{"formula": "AlEt3 adsorbed on bare Co(0001)", "case": "coverage 1.19 per nm², intact", "xc": "r²SCAN+rVV10", "remark": "partly dissociated, with a bond stretched by over 18%; at best metastable, as a reacted form is lower in r2SCAN+rVV10; some Bader basins are ill defined", "net Bader charge on the adsorbate [e]": 0.25}
{"formula": "HI adsorbed on Al-terminated θ-CuAl2(001) precovered with 13.7 O per nm²", "case": "1.46 nm² cell", "xc": "rev-vdW-DF2", "remark": "the surface itself rearranges; the layer rearranges into a lower form than its reference; an adsorbed state may be short-lived; the layer has a lower arrangement that the search missed; may include a further rebuilding of the surface", "net Bader charge on the adsorbate [e]": 0.03, "work function change on adsorption [eV]": -0.23, "highest harmonic wavenumber of the adsorbate [cm-1]": 2079}